Simulation summary

- α-cristobalite SiO$_{2}$(101) slab with single (Q3) silanols at a coverage of 4.9 nm⁻², N atom (in C4H11N2Sb; bonded to 2 C and Sb) of the adsorbed product of the step O-Sb(NMe2)2* + H → O-Sb(NMe2)(NMeCH2)* + H2 (earlier: Sb(NMe2)3 binds at O-H and loses NMe2 as HNMe2), surface concentration Γ = 0.61 nm⁻²: r²SCAN ΔSCF on r²SCAN+rVV10 geometries (remark: not checked against measurements; the product may have lower forms; less sure, as electrons probably drifted into a level that the hole pulls down) core-level N 1s binding-energy shift (relative to N bonded to 2 C and Sb in gaseous Sb(NMe2)3) 1.23 eV, final-state (screening) part of the N 1s shift (relative to N bonded to 2 C and Sb in gaseous Sb(NMe2)3) -0.71 eV
- monoclinic ZrO2 in P21/c, Cl on O's site next to Si on Zr's site, charge 0, spin 1/2, on the O site with 3 Zr at a mean 2.09 Å, about C1 symmetry, nucleus: Zr with 6 O at 2.11 to 2.30 Å and 1 Cl at 2.54 Å, with the most spin: r²SCAN on HSE06 geometries (remark: not checked against measurements; this charge is never the stable one) quadrupolar coupling constant of ⁹¹Zr -23.3 MHz
- bulk AlN (P63mc) in which oxygen occupies 2.78% of the nitrogen positions (impurity density 1.3×10²¹ cm⁻³), regularly spaced neutral dopants, constrained to the pristine r2SCAN cell, no SO coupling: DFT-r2SCAN (remark: the same calculation in HSE06 missed its lab check) calculated change in E$_{g}$ on adding as many electrons to the undoped host in jellium -0.020 eV
- amorphous In-Ga-Zn oxide (In:Ga:Zn = 2:3:1), Ga atom (bonded to 4 O; 2.86 Å from the defect) at interstitial H (charge +1; as a hydroxyl; nearest metals Ga at 2.3 Å, Ga at 2.5 Å, Ga at 2.5 Å, Ga at 2.9 Å and Zn at 3.0 Å): DFT-r2SCAN (remark: such values missed their lab check; a learned potential made the glass; includes a lasting rearrangement of the glass) gallium-71 quadrupolar coupling C_Q -24.7 MHz, EFG asymmetry parameter η 0.62
- alpha-Ti in P63/mmc, Ta migration by the vacancy mechanism, path: the lowest for long-range travel, on Ti's site, paired with a vacancy of Ti: DFT-PBEsol migration energy ΔE$_{m}$ 0.48 eV
- OH-terminated α-Al$_{2}$O$_{3}$(0001) with a bridging OH density of 15.3 nm⁻², ordered monolayer of the aminosilane C15H35NOSi (O-H* + R-SiMe2(NMe2) → O-SiMe2R* + HNMe2, R = 11-hydroxyundecyl), molecules packed at 2.04 per nm², 2 to a cell: optB88-vdW on rev-vdW-DF2 geometries (remark: not checked against measurements) reaction energy per molecule relative to the uncoated surface and gas-phase molecules (negative = favorable) -1.62 eV
- gas-phase reaction RhF2 → RhF + F: a collision-limit estimate on CCSD(T)//PBE0-D3(BJ) (remark: not checked against measurements; spin-orbit coupling is treated only roughly; the program warned about an electronic state) log₁₀ of the upper-bound high-pressure-limit rate coefficient in s⁻¹ at 200 °C -31.2, log₁₀ of the upper-bound high-pressure-limit rate coefficient in s⁻¹ at 300 °C -22.9, log₁₀ of the upper-bound high-pressure-limit rate coefficient in s⁻¹ at 400 °C -17.0
- amorphous Ga-Zn oxide (Ga:Zn = 5:1), O atom (bonded to 2 Ga; 2.30 Å from the defect) at an O vacancy holding one H (charge +1; as H on metal; the missing O was bonded to 3 Ga; nearest metals Ga at 1.8 Å, Ga at 2.1 Å, Ga at 2.9 Å, Ga at 3.1 Å and Ga at 3.7 Å): LAK on r²SCAN geometries (remark: such values missed their lab check; a learned potential made the glass; includes a lasting rearrangement of the glass) C_Q(¹⁷O) -6.03 MHz
- rutile TiO2 in P42/mnm, vacancy of O, charge 0, spin 1, about C1 symmetry, nucleus: O with 3 Ti at 1.75 to 2.03 Å, 7.2 Å from the atom with the most spin: DD-PBE0 on HSE06 geometries isotropic hyperfine parameter a for ¹⁷O 2.62 MHz, axial component of the ¹⁷O hyperfine tensor, (A∥ − A$_{iso}$)/2 -1.05 MHz, oxygen-17 quadrupole coupling constant (QCC) 1.32 MHz, site spin magnetisation (Voronoi-cell integration) 0.012 electrons
- Mg_4/CH$_{3}$–Si(111) (one CH$_{3}$ on each top-layer Si atom), lowest-energy structure found, unreacted with the surface: r²SCAN+rVV10 (remark: this method missed its lab check) energy gain per atom on clustering of isolated adatoms (positive if clustering is favorable) 0.41 eV, binding energy of one atom to the rest of the adsorbed cluster, relative to an isolated adatom (positive if bound) 0.96 eV, formation energy per metal atom (reference: bulk metal) 1.30 eV, average binding energy per atom of the supported cluster, free-atom reference (positive = bound) 0.52 eV, splitting energy into 2-atom + 2-atom adsorbed clusters 1.33 eV
- pristine (001) facet of m-HfO$_{2}$, surface Hf atom (bonded to 4 O, and to O of the adsorbate; 0.9 Å below the adsorbate-free surface's top heavy atom) beside intact adsorbed iPrOH, surface concentration Γ = 0.95 nm⁻²: HSE06 ΔSCF on r²SCAN+rVV10 geometries (remark: its lab check passed, but had no case like this; the surface is metastable, as it has a lower form; its calibration, in a metal, may not carry over; at best metastable, as a reacted form is lower; a bond of the surface opens; less sure for a transition metal in a compound) binding energy E$_{b}$ of the hafnium 4f7/2 level with respect to the vacuum level of the surface without adsorbates (calibrated to one measured line) 22.39 eV
- Si-O scission by HO$_{2}$⁻(aq) (no O-O scission in the anion, SiO$_{2}$ modeled as the cluster Si(OSiH$_{3}$)(OH)F-OSiH$_{3}$), 3 extra explicit H2O, [etchant] = 1 M, associative pathway: ωB97M-V/C-PCM//B3LYP-D4 (remark: this method missed its lab check; the change with temperature is unreliable) log10(k$_{Eyring}$/s⁻¹) per bond at 80 °C with 1 mol/L etchant 3.5